Relaxed structures from a DFT study of In on Al's site at the As core of the 30° Shockley partial in AlAs (F-43m)

They can include metastable forms and reference structures, such as a clean host or a free molecule. Learned potentials proposed many of the starting structures, and made any amorphous part.

The defect in the dipole's cell (Al287As288In, charge -2), relaxed in r2SCAN:
576
Lattice="21.4726 -19.6914 0.9582 20.3661 19.6914 -0.876 0 0 16.0645" pbc="T T T"
As 12.515 9.424 -0.378
Al 14.851 10.232 -0.254
Al 28.777 10.269 -0.313
As 17.22 6.141 -0.207
As 24.192 6.138 -0.174
Al 19.542 6.952 -0.173
Al 26.503 6.961 -0.23
As 19.519 9.412 -0.185
As 26.474 9.416 -0.232
Al 21.84 10.231 -0.179
As 14.876 12.695 -0.226
Al 24.161 13.517 -0.173
Al 24.258 3.68 -0.119
As 21.843 12.688 -0.142
Al 17.21 13.51 -0.149
As 17.27 15.969 -0.057
As 24.193 15.971 -0.094
Al 22.071 0.401 0.028
Al 19.604 16.804 -0.03
Al 12.965 -2.9 0.228
Al 26.908 -2.863 0.223
As 29.341 -6.955 0.383
Al 10.72 -6.169 0.427
As 10.687 -3.739 0.401
As 31.689 -3.599 0.371
Al 31.669 -6.085 0.474
As 8.406 -6.984 0.597
Al 6.139 -2.862 0.732
Al 34.044 -2.821 0.83
As 6.193 -0.404 0.892
Al 3.942 0.427 0.945
As 41.248 -0.425 1.092
Al 38.96 0.409 1.145
As 34.205 -0.377 1.231
As 4.24 2.88 1.216
Al 6.622 3.641 1.298
As 6.662 6.121 1.385
Al 34.543 3.75 1.48
As 34.587 6.198 1.513
As 32.234 3.023 1.637
Al 9.002 6.927 1.551
Al 11.346 10.263 1.609
As 11.422 2.945 1.658
As 13.717 6.158 1.707
Al 29.957 7.024 1.658
As 29.939 9.469 1.676
As 9.326 -0.598 1.765
Al 13.756 3.695 1.778
Al 27.724 3.69 1.829
As 20.708 6.132 1.842
As 27.666 6.151 1.771
Al 16.043 6.963 1.788
Al 23.025 6.95 1.833
As 16.028 9.423 1.767
As 22.994 9.406 1.825
Al 18.356 10.234 1.822
Al 25.309 10.226 1.785
As 25.298 12.676 1.821
As 30.078 -0.43 1.919
As 18.455 2.86 1.887
As 25.423 2.861 1.893
Al 20.771 3.674 1.901
As 18.37 12.694 1.86
Al 20.696 13.515 1.877
Al 23.074 16.811 1.941
As 23.261 -0.423 2.035
Al 18.577 0.403 2.033
Al 25.563 0.404 2.003
As 20.747 15.974 1.967
As 16.268 -0.412 2.061
In 11.644 0.355 2.098
As 18.752 -16.819 2.215
Al 21.071 -15.99 2.18
Al 21.141 -6.151 2.248
As 21.083 -3.694 2.175
Al 16.409 -2.867 2.19
Al 23.398 -2.878 2.18
As 21.144 -13.528 2.253
Al 16.529 -12.69 2.309
Al 23.471 -12.712 2.265
As 16.535 -10.237 2.328
As 23.494 -10.249 2.286
Al 18.848 -9.422 2.285
Al 25.824 -9.441 2.33
As 18.826 -6.966 2.261
As 25.815 -6.978 2.297
Al 14.167 -6.14 2.33
As 14.108 -3.685 2.272
As 28.098 -3.692 2.271
Al 30.419 -2.832 2.307
Al 32.209 0.67 2.303
Al 11.886 -9.406 2.445
Al 28.141 -6.151 2.367
Al 9.517 -2.879 2.421
As 30.496 -10.28 2.469
As 11.858 -6.953 2.452
As 32.838 -6.947 2.514
Al 7.239 -6.187 2.624
Al 35.182 -6.16 2.73
As 7.242 -3.757 2.703
As 35.237 -3.699 2.819
Al 37.592 -2.888 2.918
Al 7.486 0.373 2.916
As 2.852 -0.416 2.981
Al 0.561 0.413 3.042
As 37.805 -0.434 3.13
Al 35.508 0.371 3.223
As 7.794 2.822 3.328
As 35.661 2.852 3.447
Al 33.43 7.011 3.533
Al 10.158 3.606 3.615
As 10.171 6.095 3.605
As 12.513 9.419 3.642
Al 31.142 3.831 3.676
As 31.102 6.264 3.662
Al 12.506 6.938 3.693
Al 28.782 10.259 3.704
As 14.939 2.852 3.824
As 28.888 2.862 3.825
As 17.213 6.133 3.811
As 24.194 6.137 3.839
Al 19.537 6.948 3.845
Al 26.504 6.965 3.784
As 19.517 9.408 3.832
As 26.473 9.419 3.784
Al 14.847 10.234 3.764
Al 21.839 10.229 3.838
As 14.87 12.701 3.793
Al 24.166 13.514 3.847
As 21.949 2.857 3.916
Al 17.266 3.671 3.878
Al 24.255 3.679 3.893
As 21.847 12.688 3.877
Al 17.205 13.512 3.871
As 24.206 15.974 3.933
As 19.788 -0.42 4.033
As 26.692 -0.422 4.043
Al 22.087 0.4 4.024
Al 28.993 0.384 3.963
As 17.26 15.972 3.968
Al 19.596 16.804 3.988
Al 15.105 0.399 4.081
As 22.222 -16.813 4.18
Al 17.598 -15.998 4.236
Al 24.56 -15.992 4.188
As 17.6 -3.695 4.191
As 24.58 -3.702 4.21
Al 19.906 -2.875 4.168
Al 26.898 -2.87 4.245
As 17.671 -13.533 4.301
As 24.631 -13.528 4.275
Al 19.987 -12.711 4.267
Al 26.972 -12.726 4.339
As 20.006 -10.249 4.289
Al 15.373 -9.422 4.341
Al 22.327 -9.432 4.29
As 15.349 -6.971 4.32
As 22.311 -6.972 4.264
Al 17.657 -6.15 4.265
Al 24.635 -6.161 4.291
Al 12.955 -2.912 4.313
As 12.831 -0.473 4.297
As 26.999 -10.254 4.352
As 13.063 -10.236 4.42
As 29.344 -6.95 4.4
As 31.702 -3.59 4.383
Al 29.332 -9.43 4.454
Al 10.692 -6.129 4.477
Al 31.673 -6.08 4.488
As 10.636 -3.663 4.484
As 8.397 -6.988 4.616
Al 6.165 -2.896 4.751
Al 34.079 -2.852 4.832
As 6.348 -0.434 4.946
Al 32.274 0.671 4.891
Al 4.051 0.412 4.995
As 41.217 -0.423 5.109
Al 38.92 0.409 5.174
As 4.252 2.875 5.237
As 34.407 -0.444 5.263
Al 6.61 3.674 5.313
As 6.658 6.143 5.404
Al 34.565 3.755 5.474
As 34.594 6.202 5.519
Al 8.999 6.94 5.576
Al 11.345 10.266 5.626
As 11.389 2.775 5.7
As 32.276 3.002 5.655
As 13.691 6.113 5.726
Al 29.95 7.023 5.689
As 29.938 9.463 5.699
Al 13.728 3.639 5.803
Al 27.714 3.69 5.817
As 27.66 6.149 5.784
Al 16.025 6.938 5.804
Al 23.029 6.951 5.848
As 16.018 9.404 5.781
As 22.996 9.406 5.842
Al 18.348 10.223 5.837
Al 25.312 10.224 5.804
As 25.3 12.675 5.845
As 18.468 2.86 5.899
As 25.414 2.86 5.905
Al 20.781 3.677 5.915
As 20.713 6.134 5.858
As 18.366 12.683 5.873
Al 20.692 13.51 5.893
As 16.361 -0.427 6.05
As 30.272 -0.363 5.963
Al 18.643 0.405 6.034
Al 25.531 0.402 6.029
As 20.743 15.969 5.979
Al 23.067 16.81 5.96
As 23.238 -0.427 6.053
As 18.743 -16.819 6.231
Al 21.067 -15.991 6.197
As 21.081 -3.696 6.188
Al 16.444 -2.884 6.198
Al 23.394 -2.881 6.196
As 21.142 -13.529 6.269
Al 16.534 -12.689 6.32
Al 23.469 -12.709 6.282
As 16.536 -10.236 6.34
As 23.495 -10.245 6.303
Al 18.848 -9.423 6.299
As 18.825 -6.967 6.275
As 25.823 -6.969 6.315
Al 14.193 -6.187 6.344
Al 21.14 -6.153 6.263
As 14.159 -3.742 6.284
As 28.122 -3.67 6.283
Al 30.449 -2.795 6.32
Al 11.645 0.368 6.287
Al 11.897 -9.454 6.44
Al 25.827 -9.436 6.351
As 11.887 -7.015 6.427
Al 28.151 -6.136 6.383
As 30.494 -10.272 6.49
As 32.835 -6.945 6.532
Al 9.549 -3.003 6.622
Al 7.245 -6.202 6.652
As 7.236 -3.762 6.75
Al 35.178 -6.158 6.756
As 35.222 -3.696 6.859
Al 37.574 -2.88 6.942
As 2.849 -0.416 6.974
Al 0.56 0.416 7.033
Al 7.358 0.411 7.056
As 37.752 -0.42 7.175
As 9.549 -0.613 7.297
Al 35.456 0.436 7.303
As 7.775 2.846 7.342
As 35.657 2.894 7.473
Al 33.431 6.991 7.547
Al 10.166 3.587 7.643
As 10.172 6.077 7.613
Al 31.118 3.762 7.668
As 31.112 6.21 7.669
Al 12.503 6.933 7.71
As 12.511 9.414 7.656
Al 28.775 10.247 7.724
As 14.969 2.852 7.837
As 28.852 2.884 7.831
As 17.219 6.138 7.825
Al 26.502 6.953 7.803
As 19.516 9.41 7.848
As 26.47 9.407 7.802
Al 14.847 10.225 7.779
As 14.873 12.69 7.806
Al 29.025 0.435 7.915
As 21.954 2.857 7.934
Al 17.285 3.68 7.888
Al 24.261 3.679 7.912
As 24.191 6.135 7.857
Al 19.542 6.951 7.859
Al 21.838 10.228 7.855
As 21.84 12.686 7.894
Al 17.206 13.506 7.883
Al 24.159 13.51 7.868
As 26.725 -0.413 8.03
As 17.264 15.966 7.974
As 24.182 15.965 7.953
Al 19.596 16.802 8
As 13.004 -0.475 8.15
As 19.796 -0.42 8.063
Al 15.244 0.405 8.053
Al 22.091 0.4 8.053
As 22.221 -16.813 8.195
Al 24.56 -15.993 8.21
As 17.612 -3.701 8.213
As 24.585 -3.696 8.223
Al 19.915 -2.877 8.187
Al 17.603 -15.989 8.257
As 17.67 -13.527 8.318
As 24.628 -13.529 8.29
Al 19.987 -12.707 8.284
As 20.006 -10.245 8.305
Al 22.327 -9.429 8.306
As 15.358 -6.99 8.346
As 22.313 -6.969 8.279
Al 17.662 -6.157 8.284
Al 24.637 -6.156 8.306
Al 13.018 -2.939 8.3
Al 26.906 -2.863 8.254
Al 26.969 -12.732 8.369
As 13.061 -10.254 8.439
As 26.997 -10.258 8.374
Al 15.373 -9.44 8.361
As 29.339 -6.951 8.418
As 31.688 -3.598 8.404
Al 29.328 -9.429 8.474
Al 10.754 -6.307 8.483
Al 31.668 -6.084 8.507
As 10.78 -3.901 8.492
As 8.407 -7.008 8.637
Al 6.124 -2.88 8.784
Al 34.043 -2.82 8.861
As 6.191 -0.422 9.023
Al 3.939 0.425 9.037
As 41.236 -0.425 9.106
Al 38.951 0.411 9.166
As 34.203 -0.376 9.259
As 4.236 2.878 9.264
Al 6.613 3.643 9.363
As 6.659 6.12 9.431
Al 34.541 3.749 9.511
As 34.585 6.197 9.546
Al 9.001 6.922 9.593
Al 11.343 10.261 9.641
As 11.443 2.804 9.702
As 32.233 3.021 9.669
As 13.708 6.131 9.739
Al 29.956 7.01 9.691
As 29.943 9.451 9.711
Al 13.763 3.665 9.814
As 27.664 6.144 9.805
Al 16.037 6.949 9.821
As 16.022 9.411 9.799
Al 25.315 10.23 9.819
As 9.618 -0.635 9.869
As 18.471 2.863 9.916
As 25.422 2.859 9.926
Al 20.783 3.68 9.931
Al 27.724 3.685 9.861
As 20.714 6.137 9.873
Al 23.03 6.954 9.865
As 22.999 9.41 9.858
Al 18.35 10.227 9.854
As 18.362 12.687 9.892
As 25.31 12.682 9.857
Al 20.687 13.509 9.912
As 30.076 -0.43 9.953
Al 25.566 0.403 10.037
As 20.728 15.967 9.999
Al 23.049 16.806 9.982
As 16.367 -0.424 10.086
As 23.266 -0.423 10.069
Al 11.815 0.379 10.084
Al 18.647 0.408 10.063
As 18.748 -16.817 10.247
Al 21.067 -15.988 10.214
As 21.088 -3.695 10.208
Al 16.459 -2.881 10.219
Al 23.402 -2.878 10.213
As 21.14 -13.526 10.285
Al 16.529 -12.696 10.341
Al 23.467 -12.71 10.299
As 23.49 -10.248 10.319
Al 18.848 -9.425 10.317
As 18.829 -6.969 10.295
As 25.812 -6.977 10.333
Al 21.143 -6.152 10.28
As 14.175 -3.733 10.305
As 28.095 -3.689 10.304
Al 30.418 -2.831 10.34
Al 32.207 0.669 10.335
As 16.536 -10.244 10.362
Al 25.821 -9.441 10.37
Al 14.199 -6.185 10.361
Al 28.138 -6.148 10.401
As 30.493 -10.283 10.503
Al 11.909 -9.481 10.477
As 11.911 -7.053 10.485
As 32.836 -6.949 10.546
Al 9.601 -3.036 10.461
Al 7.256 -6.184 10.665
As 7.267 -3.74 10.745
Al 35.18 -6.162 10.762
As 35.232 -3.7 10.85
Al 37.586 -2.888 10.948
As 2.78 -0.422 11.011
Al 7.563 0.314 11.02
Al 0.51 0.42 11.066
As 37.799 -0.433 11.155
Al 35.503 0.372 11.253
As 7.835 2.779 11.355
As 35.657 2.854 11.481
As 10.183 6.069 11.623
Al 33.434 6.999 11.577
Al 10.2 3.573 11.661
Al 31.142 3.828 11.711
As 31.103 6.26 11.698
Al 12.509 6.935 11.725
As 12.512 9.415 11.671
Al 28.783 10.254 11.735
As 17.221 6.138 11.842
Al 26.505 6.964 11.817
As 26.475 9.417 11.816
Al 14.846 10.232 11.796
As 14.866 12.698 11.824
As 14.968 2.858 11.855
As 28.887 2.861 11.859
Al 17.285 3.679 11.907
Al 24.258 3.681 11.926
As 24.195 6.138 11.872
Al 19.543 6.952 11.876
As 19.519 9.41 11.863
Al 21.841 10.23 11.87
As 21.846 12.687 11.907
Al 17.2 13.51 11.903
Al 24.164 13.516 11.88
Al 28.992 0.383 11.999
As 21.953 2.859 11.95
As 17.251 15.969 11.999
As 24.2 15.969 11.957
Al 19.583 16.803 12.021
As 12.908 -0.448 12.117
As 19.808 -0.419 12.081
As 26.69 -0.421 12.08
Al 15.176 0.404 12.06
Al 22.101 0.403 12.065
As 22.211 -16.811 12.215
Al 24.552 -15.989 12.234
As 17.617 -3.698 12.236
As 24.577 -3.7 12.246
Al 19.918 -2.875 12.206
Al 17.594 -15.996 12.269
As 17.667 -13.532 12.337
As 24.625 -13.525 12.308
Al 19.983 -12.708 12.301
As 20.002 -10.246 12.325
Al 22.323 -9.43 12.324
As 22.309 -6.97 12.3
Al 17.666 -6.153 12.304
Al 24.633 -6.158 12.326
Al 12.991 -2.907 12.291
Al 26.897 -2.869 12.28
Al 26.971 -12.737 12.389
As 26.998 -10.261 12.39
Al 15.378 -9.433 12.381
As 15.363 -6.985 12.365
As 29.342 -6.95 12.431
As 31.701 -3.59 12.415
As 13.07 -10.253 12.477
Al 29.329 -9.43 12.486
Al 10.739 -6.222 12.484
Al 31.672 -6.081 12.52
As 10.729 -3.793 12.474
As 8.412 -6.994 12.649
Al 6.146 -2.859 12.791
Al 34.079 -2.852 12.865
Al 32.276 0.67 12.924
As 6.236 -0.41 12.974
Al 3.973 0.417 13.008
As 41.188 -0.423 13.14
Al 38.901 0.41 13.206
As 34.41 -0.444 13.297
As 4.249 2.872 13.269
Al 6.639 3.606 13.365
As 6.668 6.097 13.435
Al 34.564 3.755 13.513
As 34.594 6.202 13.566
Al 9.002 6.928 13.594
As 9.45 -0.56 13.712
As 11.438 2.802 13.723
As 32.276 3 13.69
Al 29.951 7.026 13.723
As 29.939 9.466 13.734
Al 11.343 10.263 13.655
Al 13.75 3.663 13.832
As 13.708 6.132 13.755
As 27.661 6.151 13.818
Al 16.036 6.95 13.835
As 16.023 9.413 13.812
Al 25.317 10.234 13.835
As 18.47 2.864 13.935
As 25.414 2.861 13.94
Al 20.782 3.679 13.949
Al 27.714 3.692 13.851
As 20.716 6.137 13.89
Al 23.032 6.955 13.881
As 23.001 9.411 13.874
Al 18.352 10.227 13.869
As 18.366 12.686 13.905
As 25.312 12.687 13.871
Al 20.691 13.51 13.923
As 30.273 -0.364 13.997
As 20.737 15.968 14.007
Al 23.06 16.808 13.984
As 16.349 -0.418 14.08
As 23.236 -0.425 14.098
Al 11.639 0.339 14.06
Al 18.634 0.408 14.068
Al 25.53 0.404 14.068
Al 21.057 -15.988 14.23
As 21.08 -3.694 14.232
Al 16.438 -2.875 14.23
Al 23.393 -2.879 14.234
As 18.735 -16.818 14.264
As 21.138 -13.526 14.302
Al 23.465 -12.706 14.315
As 23.494 -10.243 14.335
Al 18.847 -9.42 14.338
As 18.824 -6.964 14.319
As 25.822 -6.968 14.347
Al 21.139 -6.151 14.301
As 14.153 -3.723 14.301
As 28.122 -3.67 14.317
Al 16.533 -12.687 14.36
As 16.535 -10.234 14.386
Al 25.826 -9.435 14.383
Al 14.189 -6.169 14.369
Al 28.151 -6.136 14.415
Al 30.449 -2.795 14.353
As 30.494 -10.28 14.512
Al 11.898 -9.444 14.491
As 11.89 -7.007 14.489
Al 9.556 -2.861 14.455
As 32.834 -6.946 14.562
Al 7.255 -6.165 14.676
Al 35.177 -6.159 14.788
As 7.267 -3.728 14.758
As 35.221 -3.697 14.892
Al 37.574 -2.88 14.977
As 2.798 -0.419 14.991
Al 7.603 0.303 15.036
Al 0.528 0.419 15.063
As 37.754 -0.422 15.217
Al 35.458 0.433 15.341
As 7.824 2.784 15.386
As 35.658 2.891 15.509
Al 10.174 3.612 15.647
As 10.178 6.099 15.63
Al 33.428 7.008 15.591
Al 31.12 3.766 15.702
As 31.112 6.216 15.704
Al 12.51 6.945 15.736
Al 29.027 0.437 15.948
As 14.959 2.86 15.871
As 28.853 2.887 15.865
Al 17.276 3.68 15.922
As 12.911 -0.468 16.026
As 21.95 2.858 15.97
As 19.767 -0.416 16.109
As 26.728 -0.412 16.065
Al 15.155 0.402 16.055
As 22.216 -16.811 16.223
Al 24.558 -15.989 16.234
Al 19.898 -2.872 16.225
Al 17.603 -15.99 16.293
As 24.629 -13.526 16.318
Al 19.987 -12.706 16.319
As 20.008 -10.245 16.34
Al 22.328 -9.429 16.34
As 22.314 -6.968 16.314
Al 24.638 -6.155 16.339
Al 17.65 -6.145 16.323
As 17.591 -3.688 16.257
As 24.587 -3.695 16.258
As 17.672 -13.527 16.354
Al 26.976 -12.74 16.387
As 27 -10.264 16.399
Al 15.366 -9.418 16.4
As 15.341 -6.964 16.387
As 13.054 -10.232 16.494
Al 29.331 -9.435 16.5
